First-principles data

## a shorted capacitor of tetragonal (P4mm) PbTiO3 (001) between Co-ended CoAl(001) electrodes, 17 cation planes thick, ending in PbO, CsCl-type CoAl strained to fit the film, abrupt single-domain model, at the interface that the polarization points toward
r2SCAN+rVV10 results
remark: not checked against measurements
O(film)–Co(electrode) contacts per unit interface area: 6.6 per nm²
shortest O(film)–Co(electrode) distance: 2.12 Å
⟨d⟩ of O(film)–Co(electrode) contacts: 2.12 Å
Pb(film)–Co(electrode) contacts per unit interface area: 6.6 per nm²
shortest Pb(film)–Co(electrode) distance: 2.37 Å
⟨d⟩ of Pb(film)–Co(electrode) contacts: 2.37 Å